DFT results

HSE06 predicts that silicon-site tin (Sn_Si) (site 3 of 6) in GeSi3 in No. 156 (site fraction 1/24) has a calculated largest energy gap near the Fermi level of 0.861 eV and a calculated E_gap (HOMO-LUMO) of 0.861 eV.

r2SCAN gives Cu9LiNi2 in No. 164 a cell volume per atom of 11.2 Å3/atom.

PBEsol predicts that AgAs2PdSr (100) in No. 129 (film thickness 4.4 Å) has an E_surf of 0.83 J/m2.

r2SCAN predicts that LaPt4Sc2Y in No. 123 has a lattice parameter a of 3.423 Å, a lattice parameter c of 6.908 Å, a theoretical density of 11.27 g cm⁻³, a ⟨dNN⟩ of 2.914 Å, a mean interatomic distance between yttrium and its 14 nearest neighbouring atoms of 3.248 Å and a mean interatomic distance between lanthanum and its 14 nearest neighbouring atoms of 3.248 Å.

PET-MAD-S 1.6 (machine-learned potential) gives AgBiF4 in No. 123 an isotropic shear modulus μ (Hill approximation) of 30.00 GPa, an E_VRH of 80.12 GPa, a C11 of 149.8 GPa, a C12 of 63.70 GPa, a C13 of 51.63 GPa and a C33 of 109.0 GPa.

r2SCAN gives a two-dimensional structure of SSe7Sn2Ti2 in No. 8 (number of layers: 1) a work function φ of 5.98 eV.

mTASK gives magnesium-site silver (Ag_Mg) in Mg2Rh in No. 140 (site fraction 1/16) an electronic density of states near the Fermi level (within about 0.4 eV) of 0.373 states/eV per atom.

PBEsol predicts that tantalum-site tin (Sn_Ta) (site 2 of 2) in C4HfNbTa2 in No. 25 (site fraction 1/8) has an electronic density of states near the Fermi level (within about 0.4 eV) of 0.297 states/eV per atom.

PBEsol gives NbO5Ta (010) in No. 11 (film thickness 5.7 Å) an E_surf of 0.72 J/m2.

HSE06 gives palladium-site iridium (Ir_Pd) in pyrite-type palladium pernitride (site fraction 1/16) a calculated E_gap (HOMO-LUMO) of 0.000 eV.

HSE06 predicts that Cl substituting for As in zinc-blende AlAs in F-43m (1 in 27) (remark: doubtful) has a substitutional energy of 2.40 eV.

WC predicts that Au2BiSn in No. 59 has a calculated band gap of 0.00 eV.